DFT results

At the HSE06@PBE level, the (11-20) face of ordered Hg0.5Zn0.5S (space group P3m1, no. 156) (7.9 Å thick) shows an ionization potential (IP) of 6.59 eV.

At the SevenNet-l3i5 (machine-learned potential) level, the (11-20) surface of CdInAlO4 (space group R3m) (8.3 Å film) shows a γ_surf of 0.79 J m-2.

At the DFT-PBEsol level, a 2D form of CrMn2O6 shows a maximum site-projected spin moment of 2.828 μ_B.

At the DFT (LDA) level, ZrCl4 (space group P2/c) (remark: doubtful: it includes the strain energy of another functional's geometry) shows a ΔE_f of -1.99 eV/atom. When ZrCl4 (P2/c) is measured, the formation enthalpy is -230 kcal/mol, or -1.99 eV/atom (298 K).